Computed values

crystal; symmetry; system; functional; remark; result
Si; Fd3̄m, #227; PKA on the Si sublattice, PKA coordinated by 4 Si, 144-atom supercell, 0 K, recoil direction [-0.04 -0.73 1], 35° from the direction to a bonded neighbor, impact parameter 0.6 Å with the Si atom 3.8 Å ahead; r2SCAN molecular dynamics; "not checked against measurements; may be too low, as the damage wasn't relaxed; from the kinematics of one head-on collision with a free atom"; "minimum Xe ion energy to give the threshold recoil (for any lasting damage) 44.8 eV; minimum electron energy to give the threshold recoil (for any lasting damage) 264 keV"
bare (110)-oriented tungsten surface; -; ordered monolayer of the amine C10H6F17N (R-NH2 → RNH2*, R = 1H,1H,2H,2H-perfluorodecyl), packing density 2.83 molecules/nm², 1 per supercell; optB88-vdW on rev-vdW-DF2 geometries; "this kind of calculation missed its lab check; such changes were mostly too negative; noisy by about 0.05 eV"; change in work function on coating -1.37 eV
gaseous InH2(NHtBu); -; -; PBE0-D3(BJ); -; "In-H distance (centre to ligand) 1.710 Å; In-N distance (centre to ligand) 2.016 Å; intrinsic atomic orbital charge on the central In 0.66 e; Bader charge on the central In 1.23 e"
a free-standing (101) film of 2 cation layers cut from rutile (P42/mnm) TiO2; -; bare; PBEsol on r2SCAN+rVV10 geometries; not checked against measurements; "surface energy (mean of both faces) 0.99 J/m²; magnitude of the difference between its faces' vacuum levels 0.00 eV"
gaseous SnH3; -; name: tin trihydride; PBE0-D3(BJ)//ωB97X-D3(BJ); not checked against measurements; "vertical ionization energy 8.40 eV; adiabatic ionization energy 7.63 eV; vertical electron affinity 1.26 eV; adiabatic electron affinity 1.83 eV; anion vertical detachment energy 2.25 eV"
Ru (0001), bare; -; "reaction CCTBA → C12H9Co2O6* + H* (by C-H scission; CCTBA = dicobalt hexacarbonyl tert-butylacetylene), 1.01 nm² supercell, gas pressure 10 Pa"; transition-state theory on rev-vdW-DF2//r2SCAN+rVV10; "this method missed its lab check on sticking probabilities; the adsorbed molecule has a nearly broken bond"; "log10 of the net rate per site in s⁻¹, ignoring competing reactions (150 °C) 4.1; log10 of the net rate per site in s⁻¹, ignoring competing reactions (250 °C) 4.1; log10 of the net rate per site in s⁻¹, ignoring competing reactions (350 °C) 4.0; log10 of the net rate per site in s⁻¹, ignoring competing reactions (450 °C) 4.0"
adlayer of tmeda on Ni/Si-terminated NiSi(010) (axes b < a < c); -; 1.73 nm² cell, tmeda: tetramethylethylenediamine; rev-vdW-DF2; -; "work function (2.3 per nm²) 2.65 eV; mean Bader charge per adsorbate (2.3 per nm²) -0.06 e"
ScIr₃B₄; P6₃/m, #176; after r2SCAN structural relaxation; LAK + Boltzmann transport with a constant mean free path; not checked against measurements; "transverse orbital magnetoresistance Δρ/ρ (averaged over three axes, with field times mean free path at 100 T nm) 3.1 %; transverse orbital magnetoresistance Δρ/ρ (averaged over three axes, with field times mean free path at 1000 T nm) 98 %; longitudinal orbital magnetoresistance Δρ/ρ (averaged over three axes, with field times mean free path at 100 T nm) 0.88 %; longitudinal orbital magnetoresistance Δρ/ρ (averaged over three axes, with field times mean free path at 1000 T nm) 13 %"
gas-phase reaction PH2I → PH + HI; -; -; PBE0-D3(BJ); "not checked against measurements; the products need a change of spin"; "activation enthalpy at 298 K (one step) 269.1 kJ/mol; activation entropy at 298 K and 1 bar (one step) 47 J/(mol K)"
alpha-Al₂O₃; R3̄c, #167; vacancy–Mg complex (V_{O}–Mg_{Al}), charge state -1; r2SCAN meta-GGA; such values missed their lab check; "initial-state O 1s binding-energy shift from the perfect crystal (one atom 3.0 Å from the defect's centre, the lower in value of 2 sorts there) -0.96 eV; initial-state O 1s binding-energy shift from the perfect crystal (one atom 3.0 Å from the defect's centre, the higher in value of 2 sorts there) -0.28 eV; initial-state O 1s binding-energy shift from the perfect crystal (one atom 3.3 Å from the defect's centre) -0.26 eV; initial-state O 1s binding-energy shift from the perfect crystal (one atom 3.4 Å from the defect's centre) -0.35 eV"
CoAl; Pm3̄m, #221; APB on (110), 1/2[11̄1] translation, with the structure then moved off ideal parallel to the fault plane; PBEsol on r2SCAN geometries; the same calculation in r2SCAN missed its lab check; fault energy 1076 mJ/m²
dissociative attachment process e + TiCl₂Br₂ → Br + TiCl₂Br⁻ in the gas phase; -; -; B2GP-PLYP-D3(BJ)//ωB97X-D3(BJ); not checked against measurements; thermochemical threshold energy at 0 K 1.38 eV
aqueous [MnCl(H2O)5]⁺; -; octahedral, sextet; ωB97M-V/SMD//B3LYP-D4 with no outer waters; -; "intrinsic atomic orbital charge on Mn 1.42 e; intrinsic atomic orbital charge on the Cl ligand -0.80 e; mean intrinsic atomic orbital charge per water ligand 0.08 e; intrinsic atomic orbital charge on the most positive H 0.431 e; spin population on Mn 4.80"
surface reaction CH₃CH₂NHCH₃* → CH₃CHNHCH₃* + H* on the Ni-terminated δ-Ni₂Si(100) surface (axes b < a < c); -; -; harmonic transition-state theory on rev-vdW-DF2; this method missed its lab check on barriers; "log10 of the forward rate constant in s⁻¹ (200 °C) 2.8; log10 of the forward rate constant in s⁻¹ (300 °C) 4.6; log10 of the forward rate constant in s⁻¹ (400 °C) 5.8; log10 of the backward rate constant in s⁻¹ (300 °C, per site at unit coverages) 8.0; log10 of the reaction probability per collision from the gas (300 °C) -0.1"
amorphous InGaZnO4; -; "Ga atom (bonded to 4 O; 3.92 Å from the defect) at an O vacancy holding two H (charge 0; as two H on metals; the missing O was bonded to 3 In and 1 Zn; nearest metals In at 2.1 Å, In at 2.3 Å, Zn at 2.3 Å, In at 2.4 Å and Zn at 2.9 Å)"; r2SCAN meta-GGA; "not checked against measurements; a learned potential made the glass; includes a lasting rearrangement of the glass; with the core hole its sign may differ"; "initial-state Ga 1s binding-energy shift (relative to its element's mean in the defect-free film) 0.00 eV; initial-state Ga 1s binding-energy shift (relative to the same atom without the defect) 0.02 eV"
clean CoSi₂(111) with the surface stacking sequence Si/Co/Si; -; Cl atom (bonded to Mo, and to Si of the surface) of intact adsorbed MoO2Cl2, adsorption density 0.91 nm⁻²; r2SCAN ΔSCF on r2SCAN+rVV10 geometries; "its lab check passed, but had no case like this; partly dissociated, with a bond stretched by over 18%"; core-level Cl 2p3/2 binding energy (from the Fermi level, calibrated to one measured line) 198.39 eV
gas-phase reaction Nb(iBu)Cl4 → NbCl4 + iBu; -; -; ωB97M(2)//PBE0-D3(BJ); not checked against measurements; bond dissociation enthalpy at 298 K 167.5 kJ/mol
Si-terminated HfSi(210) slab with CH₃ adsorbed (bulk axes b < c < a); -; -; rev-vdW-DF2; this method missed its lab check; "adsorption energy (negative if bound) -1.97 eV; formation energy (against CH4(g) and H2(g)) 0.49 eV"
an SnS-type monolayer of GeS at the transition state of uniform polarization reversal; -; doped by two symmetric gates, carriers at 300 K, atoms held fixed; DFT (PBEsol); not checked against measurements; "electronic free energy relative to its polar form with 10×10¹³ holes per cm² 72.42 meV per 4-atom cell; electronic free energy relative to its polar form with 3×10¹³ holes per cm² 85.66 meV per 4-atom cell; electronic free energy relative to its polar form with 1×10¹³ holes per cm² 89.39 meV per 4-atom cell; electronic free energy relative to its polar form with no carriers 92.12 meV per 4-atom cell; electronic free energy relative to its polar form with 1×10¹³ electrons per cm² 86.22 meV per 4-atom cell; electronic free energy relative to its polar form with 3×10¹³ electrons per cm² 74.71 meV per 4-atom cell"
Co (0001), bare; -; reaction aniline → C6H6N* + H* (by C-H scission), 0.84 nm² supercell, gas pressure 10 Pa; transition-state theory on r2SCAN+rVV10; "this method missed its lab check on sticking probabilities; with estimated vibrations"; "log10 of the prefactor of the reaction from the adsorbed state in s⁻¹ (250 °C) 13.5; log10 of the rate constant of the reaction from the adsorbed state in s⁻¹ (250 °C) 3.6"
gas-phase protolysis MoH2Cp2 + HCl → MoHCp2Cl + H2; -; -; ωB97X-D3(BJ); -; "Mo-H distance (reacting bond in the first reactant) 1.67 Å; Mo-H Mayer bond order (reacting bond in the first reactant) 0.84; Hirshfeld charge on the Mo in the first reactant 0.35 e; H-Cl distance (reacting bond in the second reactant) 1.28 Å; H-Cl Mayer bond order (reacting bond in the second reactant) 0.99"
a-AlN; -; reaction Al-N + NH3 → Al-NH2 + H-N of one molecule with one Al-N bond, at one 1.86 Å bond picked for a low product, with the attacked Al bonded to 4 N, and the leaving N to 4 Al at angles of 94°, 101° and 139° to the bond; r2SCAN on r2SCAN+rVV10 geometries; "barely checked against measurements; a learned potential made the glass; other bonds change too; probably about 0.2 eV too low, to judge by coupled cluster on molecules; the search is unsure in glasses with a metal; next to no barrier is left with zero-point energy; the attacked bond doesn't fully break"; activation barrier (from the molecule's lowest state beside the bond) 0.10 eV
α-cristobalite SiO2(101) with 4.9 single silanols per nm²; -; "reaction O-AlMe2* + O → O-AlMe(CH2)* + OH (hydrogen abstraction by a radical; following O-H* + AlMe3 → O-AlMe2* + CH4; the grafted Al is bonded to one O and one OH of the surface), 1.63 nm² cell"; rev-vdW-DF2//r2SCAN+rVV10; "not checked against measurements; its electronic state is in doubt"; "reverse barrier (from the adsorbed products) 0.26 eV; overall barrier (largest rise from any state to a later one, desorption included) 0.65 eV"
gas-phase reaction Ga(SiH3)3 → Ga(SiH3)2 + SiH3; -; -; PBE0-D3(BJ); not checked against measurements; "bond dissociation enthalpy at 298 K 268.1 kJ/mol; reaction entropy at 298 K and 1 bar 148 J/(mol K)"
RhSi; Pnma; O trapped at a vacancy of Si, O next to 2 Si and 1 Rh, including the vacancy's formation, O taken from O2 gas, removed Si referred to the pure element; PBEsol on rescaled r2SCAN geometries; not checked against measurements; "solution energy (without zero-point energy) 1.84 eV; solution energy (with zero-point energy from r2SCAN) 1.86 eV"
hexagonal La2O3; P-3m1; vacancy of La next to interstitial H, charge -2; r2SCAN meta-GGA; -; "Bader charge of O (one atom 1.5 Å from the defect's centre) -1.39 e; Bader charge of O (mean over 2 atoms 2.7 Å from the defect's centre) -1.34 e; Bader charge of O (one atom 2.9 Å from the defect's centre) -1.42 e; Bader charge of O (one atom 3.0 Å from the defect's centre) -1.42 e; Bader charge of O (one atom 3.2 Å from the defect's centre) -1.37 e; Bader charge of La (mean over 3 atoms 3.5 Å from the defect's centre) 2.09 e"
fluorinated (110) surface of rutile SnO₂ bearing 9.3 F atoms per nm²; -; reaction Sn* + 4 F* + 2 H2(g) → Sn vacancy + SnH2F2(g) + 2 HF(g) at a top Sn atom (originally bonded to 5 O and 1 F), 1.29 nm² surface cell; RPBE//r2SCAN+rVV10; "r2SCAN+rVV10 missed its lab check on which materials etch; sensitive to the slab's thickness"; overall reaction energy per atom removed 3.03 eV
copper–ligand bond scission Cu(CH₃CH(CH₂)CH₃)* → Cu* + CH₃CH(CH₂)CH₃* on Al-terminated θ-CuAl₂(001); -; -; harmonic transition-state theory on rev-vdW-DF2; this method missed its lab check on barriers; "log10 of the forward rate constant in s⁻¹ (200 °C) 7.7; log10 of the forward rate constant in s⁻¹ (300 °C) 8.5; log10 of the forward rate constant in s⁻¹ (400 °C) 9.1"
gaseous YHEt; -; name: ethylhydridoyttrium; ωB97M-V//ωB97X-D3(BJ); not checked against measurements; adiabatic electron affinity 0.87 eV
clean Si₀.₅Ge₀.₅(001)-(2×1), coherently strained to the Si lattice constant (−2.0%); -; reaction SiH3CH3(g) → SiH2CH3* + H* (dissociative adsorption) at the two atoms of one dimer (bare Si and bare Si), 2.36 nm² surface cell; transition-state theory on rev-vdW-DF2//r2SCAN+rVV10; "r2SCAN+rVV10 missed its lab check on barriers; one random arrangement of the alloy"; "log10 of the rate constant of crossing the barrier in s⁻¹ (from the adsorbed state, 800 °C) 10.2; log10 of the rate constant of crossing the barrier in s⁻¹ (from the adsorbed state, 1000 °C) 10.5"
intralayer interstitial Si_i in unsupported monolayer MoSi₂N₄; -; -; HSE06 hybrid DFT; "the same atoms are lower as another defect; such values missed their lab check"; "transition level above valence band (+1/0) 0.59 eV; transition level below conduction band (+1/0) 1.70 eV; transition level relative to the vacuum level (+1/0) -5.21 eV; transition level above valence band (0/-1) 2.44 eV; transition level below conduction band (0/-1) -0.15 eV; transition level relative to the vacuum level (0/-1) -3.36 eV"
Ir; Fm-3m; cleavage on the (111) plane, cut between atomic planes 2.22 Å apart; PBEsol on rescaled r2SCAN geometries; not checked against measurements; "relaxed work of separation (both faces together, in the 1×1 cell) 5.34 J/m²; rigid work of separation (both faces together, unrelaxed) 5.42 J/m²; peak traction (in rigid separation, estimated at r2SCAN's peak opening) 45.1 GPa"